[r²SCAN] Al3Au2CuZr3 (space group #189): unscreened Drude plasma frequency ħω_p = 1.88 eV, smallest principal value of unscreened ħω_p = 1.76 eV, lowest plasmon energy = 15.25 eV, absorptance averaged over the solar spectrum in the opaque limit = 43 %, luminous transmittance of a 10 nm thick film = 20 %, hyperbolic spectral bandwidth Δ(ħω) = 0.00 eV
[r²SCAN] NiTaP (space group #11): unscreened Drude plasma frequency ħω_p = 2.38 eV, smallest principal value of unscreened ħω_p = 2.17 eV, lowest plasmon energy = 22.54 eV, absorptance averaged over the solar spectrum in the opaque limit = 46 %, luminous transmittance of a 10 nm thick film = 23 %, hyperbolic spectral bandwidth Δ(ħω) = 0.00 eV